We ran r²SCAN-D4//ωB97X-D3(BJ) on the gas-phase dissociation Ir(SiH3)(CO)3 → Ir(SiH3)(CO)2 + CO (remark: not checked against measurements) and found that its dissociation energy at 0 K is 1.90 eV.
We ran HSE06 on r²SCAN geometries on an H atom (neighbours In at 1.81 Å (which has 4 O), In at 2.12 Å (4 O); nearest O at 2.76 and 2.78 Å) at an O vacancy holding one H (charge +1; as H on metal; the missing O was bonded to 3 In; nearest metals In at 1.8 Å, In at 2.1 Å, In at 3.5 Å, In at 3.6 Å and In at 3.6 Å) in amorphous InZnO_x (In/Zn = 2/1) (remark: such values missed their lab check, which had only other elements; a learned potential made the glass; includes a lasting rearrangement of the glass) and found that its C_Q(²H) is 0.067 MHz and its electric-field-gradient (EFG) asymmetry η is 0.04.
We ran r²SCAN+rVV10 on a surface Si atom (bonded to 3 Co and Si, and to N of the adsorbate; 0.1 Å above the adsorbate-free surface's top heavy atom) beside reacted SiH(NMe2)3 (split into C6H18N3Si (on Co and Si) and H (on Co)) on bare CoSi<sub>2</sub>(111) slab whose topmost trilayer is Si–Co–Si (coverage 0.91 per nm²) (remark: other products may be lower) and found that its d<sub>min</sub>(Si–Co) is 2.26 Å, its maximum Si–Co bond length is 2.29 Å, its d_Si-Si is 2.59 Å and its distance from surface Si to the bonded N atom of the adsorbate is 2.01 Å.
We ran r²SCAN + Boltzmann transport with a constant mean free path on AgCa<sub>2</sub>Si<sub>3</sub> in #69 (r2SCAN structure, axes a < b < c) (remark: not checked against measurements) and found that its three-axis average of the transverse orbital MR at a field-mean free path product of 100 T nm is 0.70 %, its three-axis average of the transverse orbital MR at a field-mean free path product of 1000 T nm is 35 %, its three-axis-averaged longitudinal orbital magnetoresistance at Bλ = 100 T·nm is 0.16 % and its three-axis-averaged longitudinal orbital magnetoresistance at Bλ = 1000 T·nm is 2.6 %.
When an isolated system of one neutral gallium atom and one neutral tungsten atom (lowest electronic state found, relative to the separate atoms) is calculated with scalar-relativistic LDA (remark: not checked against measurements; lacks spin-orbit coupling, which matters here), the E<sub>int</sub> at R = 1 Å is 166.8 eV, the E<sub>int</sub> at R = 1.1 Å is 104.4 eV, the E<sub>int</sub> at R = 1.2 Å is 65.72 eV, the E<sub>int</sub> at R = 1.3 Å is 41.37 eV, the E<sub>int</sub> at R = 1.4 Å is 25.92 eV and the E<sub>int</sub> at R = 1.5 Å is 15.97 eV.
When m-HfO<sub>2</sub> (space group P21/c) with substitutional Gd at 3.12% and Sc at 3.12% of cation sites plus charge-compensating vacancies at 1.56% of O sites (stress-free, one quasi-random Hf30GdScO63 cell) is calculated with HSE06 hybrid DFT (remark: not checked against measurements; 4f levels left out), the computed band gap (counting any defect levels) is 5.29 eV.
When an ordered monolayer of the phosphonic acid C10H6F17O3P (R-PO(OH)2 → RPO3H* + ½ H2, R = 1H,1H,2H,2H-perfluorodecyl) on pristine Ag(111) is calculated with rev-vdW-DF2 (remark: this kind of calculation missed its lab check), the most stable coverage by energy per molecule (among 2.32, 2.78 and 3.47) is 3.47 molecules/nm².
We ran transition-state theory on ωB97M-V//r²SCAN+rVV10 on the reaction O-H* + AlMe2(OiPr) → O-AlMe2* + iPrOH (AlMe2(OiPr) = isopropoxodimethylaluminium) on amorphous SiO<sub>2</sub> with 4.1 OH/nm² (1.45 nm² cell, gas at 10 Pa) (remark: r2SCAN+rVV10 missed its lab check on sticking probabilities; an upper limit; no saddle was found; one patch of a glass that a learned potential made; the slab has a lower form) and found that its log10 of the site-normalized net reaction rate in s⁻¹ at 150 °C, with competing channels neglected is 4.4, its log10 of the site-normalized net reaction rate in s⁻¹ at 250 °C, with competing channels neglected is 4.3, its log10 of the site-normalized net reaction rate in s⁻¹ at 350 °C, with competing channels neglected is 4.3 and its log10 of the site-normalized net reaction rate in s⁻¹ at 450 °C, with competing channels neglected is 4.3.
We ran ωB97M-V/SMD//B3LYP-D4 on the aqueous Si(OSiH<sub>3</sub>)(OH)<sub>2</sub>-OSiH<sub>3</sub> + H<sub>2</sub>O<sub>2</sub> reaction (Si–O cleaved, etchant O–O bond preserved, SiO<sub>2</sub> cluster model) (3 further explicit waters, etchant at 1 mol/L, associative path) (remark: this method missed its lab check) and found that its Gibbs free energy of the product complex relative to the separated reactants at 25 °C is 50.3 kJ mol⁻¹.
When the reaction Si2H6(g) → Si2H5* + H* (dissociative adsorption) at neighbouring atoms of two dimers in one row (bare Ge and bare Ge) on clean silicon (001) surface with a 2×1 reconstruction (2.36 nm² cell) is calculated with RPBE//r²SCAN+rVV10 (remark: not checked against measurements; a state with two lone dangling bonds may have a lower, spin-polarized form), the reaction energy ΔE, separated reactants → product is -0.58 eV.
We ran PBEsol on HSE06 geometries on an oxygen monovacancy (VO) in bixbyite In<sub>2</sub>O<sub>3</sub> (charge +1, spin 1/2, about C1 symmetry, nucleus: In with 6 O at 2.17 to 2.28 Å, 3.36 Å from the atom with the most spin) (remark: probably depends on the cell's size) and found that its indium-115 quadrupole coupling constant eQV_zz/h is 169 MHz and its spin-up minus spin-down electron count in the atom's Voronoi cell is 0.007 electrons.
We ran scalar-relativistic r²SCAN on an isolated system of one neutral scandium atom and one neutral arsenic atom (lowest electronic state found, relative to the separate atoms) (remark: not checked against measurements) and found that its E<sub>int</sub> at R = 0.25 Å is 7590.4 eV, its E<sub>int</sub> at R = 0.3 Å is 4928.6 eV, its E<sub>int</sub> at R = 0.35 Å is 3388.4 eV, its E<sub>int</sub> at R = 0.4 Å is 2429.1 eV, its E<sub>int</sub> at R = 0.45 Å is 1722.6 eV and its E<sub>int</sub> at R = 0.5 Å is 1229.3 eV.